Computed values

- WSiC₂ (P3m1), Cr atom occupying a W lattice site (site 1 of 2), 1 in 8: vdW-DF-cx density of states within about 0.4 eV of the Fermi energy 0.347 states/eV per atom, spin polarization P close to the Fermi level 2.99 %, net spin magnetisation per cell 1.115 μB, maximum atom-resolved spin moment 0.882 μB
- B20 AuBe, neutral Be on the Au site, 32-atom cell, Be-rich: PBE (remark: doubtful: it includes the strain energy of another functional's geometry) ΔE_f 0.3 eV
- W₂Mo (P-3m1), neutral W on the Mo site, 27-atom cell, Mo-rich: PBEsol ΔE_f 0.0 eV
- rhombohedral Sb (R-3m), (0001) surface, 3.7 Å film: PBE+SOC CBM depth below vacuum 4.2 eV
- NiAs-type IrSn (P63/mmc), (10-10) surface, 6.9 Å film: PBEsol surface energy 1.3 J m⁻²
- Sr₂RuHfO₆ (I4/m), F atom occupying an O lattice site (4-fold site), 16.7% F: AM05 net spin magnetisation per cell 0.894 μB, maximum atom-resolved spin moment 0.479 μB
- cuprostibite (Cu₂Sb), (001) surface plane, 18.4 Å film: MACE-MPA-0 (machine-learned potential) surface energy 0.4 J m⁻²
- GeSi3 (Pmc21), (010) surface, 13.4 Å film, hydrogen-capped: r2SCAN valence band maximum below the vacuum level 4.5 eV
- InBr₃ (C2/m), nanosheet, 1 layer: LAK CBM depth below vacuum 3.8 eV
- As₃N₅ (Imm2): PBEsol mean high-frequency relative permittivity 7.050, mean long-wavelength refractive index 2.655
- In₃AsSb₂ (P-3m1): SevenNet-0 (machine-learned potential) enthalpy of formation 0.0 eV atom⁻¹
- HfTi₃N₄ (P4/mmm), C atom occupying a N lattice site (next to 6 Ti), 25% C: PBE density of states within about 0.4 eV of the Fermi energy 0.345 states/eV per atom
- HfZrO₄ (010) surface (Pc), 10.6 Å film: SevenNet-0 (machine-learned potential) surface energy 1.0 J m⁻²
- Ni₂Ga₃ (0001) surface (P-3m1), 4.9 Å film: PBE surface energy 1.3 J m⁻²
- VPtSi (F-43m), (110) surface, 8.2 Å film: PBE surface energy 1.7 J m⁻²
- CsRbO6Cl2 (R3m), neutral Cl vacancy (site 2 of 2), 30-atom cell: PBE net spin magnetisation per cell 1.001 μB, maximum atom-resolved spin moment 0.338 μB
- purple plague (AuAl₂) (Fm-3m), neutral Al self-interstitial, 24-atom cell: r2SCAN density of states within about 0.4 eV of the Fermi energy 0.221 states/eV per atom
- CoNi₂Al₃ (100) surface (Cmmm), 6.1 Å film: PBEsol WF 4.9 eV
- BiCu (11-20) surface (P6₃/mmc), 6.6 Å film: r2SCAN (remark: doubtful) density of states within about 0.2 eV of the Fermi energy 0.548 states/eV per atom
- α-LiAlO2 (R-3m), neutral Li vacancy, 64-atom cell, from the pure elements: SevenNet-l3i5 (machine-learned potential) ΔE_f 4.0 eV
- zinc-blende BP (F-43m): PBEsol extraordinary minus ordinary refractive index 0.000
- alpha-quartz GeO₂ (0001) surface (P3₂21), 7.6 Å film: SCAN valence band maximum below the vacuum level 8.6 eV
- La₂YLuO₆ (Cm): PBE0@PBE calculated electronic band gap 6.7 eV
- YLu3O6 (Cm): r2SCAN crystallographic density D_x 9.144 g/cm^3, ⟨d_NN⟩ 2.216 Å, length of lattice vector a 13.12 Å, length of lattice vector b 3.588 Å, c lattice constant 6.218 Å, lattice parameter β (conventional cell) 118.3 degrees